Calculated properties

Compound; Space group; Case; Method; Remark; Result
Al2BAs3; P3m1, No. 156; -; PBE; -; volume 20 Å³ per atom
Al4P2AsSb; Cm, No. 8; (010) surface, 8.1 Å film; PBE+D3(BJ); -; ionization energy 5.2 eV
intermetallic Fe3MnPtNi; P4mm, No. 99; (110) surface, 3.6 Å film; LDA; -; magnetic moment 2.3 μB per atom
LaB4C2; P4/mmm, No. 123; -; r2SCAN; -; density of states within about 0.4 eV of the Fermi level 0.246 states/eV per atom
GaIn3N4; P3m1; C substituting for N (site 3 of 4), 25% C; r2SCAN; -; computed gap between filled and empty levels 0.000 eV
Pb2TeS; R-3m, No. 166; (11-20) surface, 8.7 Å film; PBEsol; -; ionization energy 4.7 eV
In2TeSe; R3m; -; r2SCAN+D3(BJ); -; "lattice constant a 4.174 Å; lattice constant c 25.96 Å"
ScAl2N3 (scandium aluminum nitride); P3m1, No. 156; v_N^{0} center (next to 1 Al and 3 Sc), 24-atom cell; PBEsol; -; "mean outward shift of the defect site's first shell of neighbours -0.024 Å; largest shift of a host atom 0.033 Å"
PdSeS; P2_1/c, No. 14; -; rev-vdW-DF2; -; "lattice constant a 5.754 Å; lattice constant b 7.414 Å; lattice constant c 5.679 Å"
NbSiC2; P6_3mc, No. 186; (11-20) surface, 8.0 Å film; PBE; -; surface energy 1.7 J/m²
Sc2AlN3; C2/m; (001) surface, 11.8 Å film; r2SCAN; -; "mean distance to the nearest neighbour 2.073 Å; distance between the film's outermost nuclei 10.49 Å; shortest distance between two atoms 2.012 Å"
Sb3In2; P-3m1; -; PBE; -; "lattice constant a 4.521 Å; lattice constant c 8.706 Å; density 6.410 g/cm³; mean distance to the nearest neighbour 3.094 Å; shortest distance between two atoms 3.079 Å"
W2SSe3; P3m1; As substituting for Se (site 2 of 3), 1 in 12; MACE-MPA-0 (machine-learned potential); doubtful: it includes the strain energy of another functional's geometry; substitution energy 1.3 eV
intermetallic EuAlGa3; I4mm, No. 107; -; PET-OMat-S (machine-learned potential); -; volume 21 Å³ per atom
Zr2CuSe4 (zirconium copper selenide); I4_1/amd, No. 141; v_Zr^{0} center, 28-atom cell; vdW-DF-cx; -; density of states within about 0.4 eV of the Fermi level 0.204 states/eV per atom
PbSiC2; P3m1; (11-20) surface, 6.8 Å film; HSE06@PBE; -; ionization energy 5.2 eV